r²SCAN gives Al on Si's site next to Pt on Si's site in diamond cubic Si in Fd-3m (net spin 0 μB at charge +1 and 1 μB at charge 0) (remark: this method missed its lab check) a (0/+1) thermodynamic transition level above the valence band edge of 0.20 eV and a (0/+1) thermodynamic transition level below the conduction band edge of 0.57 eV.

DD-RSH-CAM gives Ag_i in Al8SbAs7 in F-43m (an ordered alloy) (remark: a lower state may be missing; a less sure level; may be too deep; less sure for a partly filled d or f shell; this method missed its lab check) a (0/+1) thermodynamic transition level above the valence band edge of 1.74 eV and a (0/+1) thermodynamic transition level below the conduction band edge of 0.05 eV.

HSE06 + a hydrogenic model with r²SCAN's band mass predicts that B replacing Zn in cubic ordered Mg0.25Zn0.75Se in P-43m (ordered phase of the alloy) (remark: the host's gap may be too narrow; this method missed its lab check) has a (0/+1) thermodynamic transition level above the valence band edge of 2.61 eV and a (0/+1) thermodynamic transition level below the conduction band edge of 0.03 eV.

r²SCAN+rVV10 + spin-orbit coupling predicts that Au adatom on free-standing monolayer BiOCl (remark: depends on the cell's size; the same atoms are lower as another defect; one charge is never the lowest in HSE06 (negative U); such values missed their lab check) has a (-1/0) thermodynamic transition level above the valence band edge of 2.51 eV, a (-1/0) thermodynamic transition level below the conduction band edge of 0.34 eV and an ε(0/-1) vs. vacuum of -5.23 eV.

r²SCAN predicts that Fe_Ge in rutile GeO2 in P42/mnm (net spin 3 μB at charge +1 and 2 μB at charge 0) (remark: one charge would lose its carrier to a band; this method missed its lab check) has a (0/+1) thermodynamic transition level above the valence band edge of -0.10 eV and a (0/+1) thermodynamic transition level below the conduction band edge of 2.61 eV.

DD-RSH-CAM gives Li_Al in InAl7N8 in Cm (an ordered alloy, on the 2a site with 4 N neighbours at a mean 1.91 Å) (remark: a lower state may be missing) a (-1/0) thermodynamic transition level above the valence band edge of 1.51 eV, a (-1/0) thermodynamic transition level below the conduction band edge of 3.71 eV, a (-2/-1) thermodynamic transition level above the valence band edge of 2.27 eV and a (-2/-1) thermodynamic transition level below the conduction band edge of 2.94 eV.

dielectric-dependent range-separated hybrid r²SCAN gives Pt adatom on freestanding monolayer 1T-ZrS2 (remark: at one charge the adatom has sunk in, nearly as a split interstitial; one charge is never the lowest in HSE06 (negative U); such values missed their lab check) a (+1/+2) thermodynamic transition level above the valence band edge of 0.76 eV, a (+1/+2) thermodynamic transition level below the conduction band edge of 2.10 eV and an ε(+2/+1) vs. vacuum of -6.75 eV.

PBEsol on r²SCAN geometries predicts that an interstitial Au in organosilicate glass (SiCOH) with CH2 making up a quarter of the inter-silicon bridges (mean over cells' lowest sites) (remark: not checked against measurements; the glass is a bond-switching model) has a (-1/+1) thermodynamic transition level above the valence band edge of 2.08 eV.

r²SCAN predicts that Bi_Sn in cassiterite (SnO2) (in its lowest form at each charge) (remark: not checked against measurements) has a (0/+1) thermodynamic transition level above the valence band edge of 1.48 eV, a pressure dependence of the (+1/0) level above E_V, d(E_T − E_V)/dP of 38 meV/GPa and a pressure coefficient of the (+1/0) transition level relative to the conduction band, as depth below the CBM of 16 meV/GPa.

r²SCAN gives Ni_Ti in antiferrodistortive SrTiO3 (net spin 1 μB at charge -1 and 2 μB at charge -2) (remark: one charge is never the lowest (negative U); depends on the cell's size; may include a distortion of the host itself; this method missed its lab check) a (-2/-1) thermodynamic transition level above the valence band edge of 0.74 eV and a (-2/-1) thermodynamic transition level below the conduction band edge of 1.56 eV.

r²SCAN+rVV10 + spin-orbit coupling gives B interstitial inside the layer of free-standing monolayer 1T-HfS2 (remark: a carrier spreads over the cell; such values missed their lab check) a (0/+1) thermodynamic transition level above the valence band edge of 1.30 eV, a (0/+1) thermodynamic transition level below the conduction band edge of 0.26 eV, an ε(+1/0) vs. vacuum of -5.34 eV, a (-1/0) thermodynamic transition level above the valence band edge of 1.64 eV, a (-1/0) thermodynamic transition level below the conduction band edge of -0.08 eV and an ε(0/-1) vs. vacuum of -5.00 eV.

HSE06 on r²SCAN geometries predicts that an interstitial Ge in organosilicate glass (SiCOH) with CH2 making up a quarter of the inter-silicon bridges (mean over cells' lowest sites) (remark: not checked against measurements; the glass is a bond-switching model) has a (+1/+2) thermodynamic transition level above the valence band edge of 1.60 eV and a (0/+1) thermodynamic transition level above the valence band edge of 2.11 eV.

DD-PBE0 on r²SCAN geometries gives an additional strontium atom in the amorphous Si2N2O matrix (mean over cells' lowest sites) (remark: not checked against measurements; a learned potential made the glass; the guest binds to a flaw of the glass in some cells) a (0/+2) thermodynamic transition level above the valence band edge of 3.04 eV.

DD-RSH-CAM gives interstitial Ni in Dy2O3 in Ia-3 (remark: a lower state may be missing; less sure for a partly filled d or f shell; the host's gap may be too wide; this method missed its lab check) a (+1/+2) thermodynamic transition level above the valence band edge of 4.79 eV, a (+1/+2) thermodynamic transition level below the conduction band edge of 1.93 eV, a (0/+1) thermodynamic transition level above the valence band edge of 5.92 eV and a (0/+1) thermodynamic transition level below the conduction band edge of 0.80 eV.

r²SCAN predicts that a vacancy of Ti in rutile TiO2 in P42/mnm (net spin 0 μB at charge -2 and 1 μB at charge -3, in a metastable form at charge -3) (remark: one charge is never the lowest (negative U); one charge would lose its carrier to a band; depends on the cell's size; this method missed its lab check) has a (-3/-2) thermodynamic transition level above the valence band edge of 2.29 eV and a (-3/-2) thermodynamic transition level below the conduction band edge of -0.08 eV.

DD-RSH-CAM predicts that Rh on Ca's site in CaF2 in Fm-3m (remark: less sure for a partly filled d or f shell; the carriers may be the host's own; a charge may not be stable; the host's gap may be too wide) has a (+2/+3) thermodynamic transition level above the valence band edge of 2.25 eV and a (+2/+3) thermodynamic transition level below the conduction band edge of 11.10 eV.

DD-RSH-CAM gives F_P in InAl3P4 in P-43m (an ordered alloy) a (0/+2) thermodynamic transition level above the valence band edge of 0.97 eV and a (0/+2) thermodynamic transition level below the conduction band edge of 1.58 eV.

HSE06 on r²SCAN geometries predicts that an additional Au atom in F-doped silica glass (SiOF) with 7% F (mean over cells' lowest sites) (remark: not checked against measurements; the glass is a bond-switching model; inside a band) has a (+1/+2) thermodynamic transition level above the valence band edge of -0.20 eV.

HSE06 gives Pd_i in MgZnSe2 in P-4m2 (an ordered alloy) (remark: a lower state may be missing; less sure for a partly filled d or f shell; a charge may not be stable; the host's gap may be too narrow; this method missed its lab check) a (+1/+2) thermodynamic transition level above the valence band edge of 0.12 eV and a (+1/+2) thermodynamic transition level below the conduction band edge of 2.82 eV.

r²SCAN+rVV10 with HSE06 band edges + a hydrogenic model with r²SCAN's band mass gives Si_Ga in GaAlSb2 in P-4m2 (an ordered alloy) (remark: spin-orbit coupling matters here, and is left out; this method missed its lab check) a (0/+1) thermodynamic transition level above the valence band edge of 1.08 eV and a (0/+1) thermodynamic transition level below the conduction band edge of 0.01 eV.

G0W0 from r²SCAN + r²SCAN relaxation energies gives Se_O in α-BeO (remark: the host's gap may be too narrow; not converged with the cell's size; not checked against measurements) a (+1/+2) thermodynamic transition level above the valence band edge of 2.55 eV and a (0/+1) thermodynamic transition level above the valence band edge of 2.98 eV.

HISS gives Si on Al's site next to a vacancy of N in wurtzite AlN in P63mc (net spin 0 μB at charge +2 and 1 μB at charge +1) (remark: the pair isn't bound at some charges; this method missed its lab check) a (+1/+2) thermodynamic transition level above the valence band edge of 3.70 eV and a (+1/+2) thermodynamic transition level below the conduction band edge of 2.91 eV.

HSE06 predicts that Mg_i in Ge4Se3S in P-1 (an ordered alloy) (remark: a lower state may be missing; the guest may have taken a host atom's site; this method missed its lab check) has a (0/+2) thermodynamic transition level above the valence band edge of 0.81 eV and a (0/+2) thermodynamic transition level below the conduction band edge of 0.66 eV.

HISS gives Au on Zn's site in wurtzite ZnO in P63mc (net spin 0 μB at charge +1 and 1 μB at charge 0) (remark: this method missed its lab check) a (0/+1) thermodynamic transition level above the valence band edge of 1.48 eV and a (0/+1) thermodynamic transition level below the conduction band edge of 1.98 eV.

r²SCAN predicts that Ag_Si in alpha-quartz SiO2 in P3221 (net spin 1 μB at charge 0 and 0 μB at charge -1) (remark: this method missed its lab check) has a (-1/0) thermodynamic transition level above the valence band edge of 1.72 eV and a (-1/0) thermodynamic transition level below the conduction band edge of 4.89 eV.

DD-r²SCAN predicts that C_N in h-BN in P63/mmc (net spin 1 μB at charge 0 and 0 μB at charge -1) has a (-1/0) thermodynamic transition level above the valence band edge of 3.11 eV and a (-1/0) thermodynamic transition level below the conduction band edge of 3.63 eV.

HISS gives a nearest-neighbor Zn_Al–H_i pair in corundum (Al2O3) (net spin 0 μB at charge 0 and 1 μB at charge -1, in a metastable form at charge 0) (remark: one charge is never the lowest (negative U); this method missed its lab check) a (-1/0) thermodynamic transition level above the valence band edge of 7.10 eV and a (-1/0) thermodynamic transition level below the conduction band edge of 2.34 eV.

PBEsol on r²SCAN geometries predicts that an additional rhodium atom in the amorphous MgSiO3 matrix (mean over cells' lowest sites) (remark: not checked against measurements; a learned potential made the glass; this method may prefer other sites) has a (+1/+3) thermodynamic transition level above the valence band edge of 0.98 eV and a (-1/+1) thermodynamic transition level above the valence band edge of 2.27 eV.

dielectric-dependent range-separated hybrid r²SCAN gives C_Se + V_Se (same atomic plane) in a free-standing 2H-MoSe2 ML (remark: such values missed their lab check) a (0/+1) thermodynamic transition level above the valence band edge of 0.16 eV, a (0/+1) thermodynamic transition level below the conduction band edge of 2.27 eV, an ε(+1/0) vs. vacuum of -5.82 eV, a (-1/0) thermodynamic transition level above the valence band edge of 1.40 eV, a (-1/0) thermodynamic transition level below the conduction band edge of 1.04 eV and an ε(0/-1) vs. vacuum of -4.59 eV.

HSE06 gives Nb_Al in rhombohedral LaAlO3 in R-3c (remark: less sure for a partly filled d or f shell; r2SCAN misplaces the host's 4f levels; the host's gap may be too narrow) a (+1/+2) thermodynamic transition level above the valence band edge of 3.94 eV, a (+1/+2) thermodynamic transition level below the conduction band edge of 1.54 eV, a (0/+1) thermodynamic transition level above the valence band edge of 4.49 eV, a (0/+1) thermodynamic transition level below the conduction band edge of 0.99 eV, a (-1/0) thermodynamic transition level above the valence band edge of 5.05 eV and a (-1/0) thermodynamic transition level below the conduction band edge of 0.43 eV.

HSE06 predicts that Ag_Al in ScAl7N8 in Cm (an ordered alloy, on the 2a site with 4 N neighbours at a mean 1.91 Å) (remark: less sure for a partly filled d or f shell; the carriers may be the host's own; a charge may not be stable; the host's gap may be too narrow) has a (+1/+3) thermodynamic transition level above the valence band edge of 0.31 eV and a (+1/+3) thermodynamic transition level below the conduction band edge of 5.03 eV.

HSE06 gives Au_i in GaAs (net spin 1 μB at charge 0 and 0 μB at charge -1, in a metastable form at charge -1) (remark: one charge is never the lowest (negative U)) a (-1/0) thermodynamic transition level above the valence band edge of 1.05 eV and a (-1/0) thermodynamic transition level below the conduction band edge of 0.30 eV.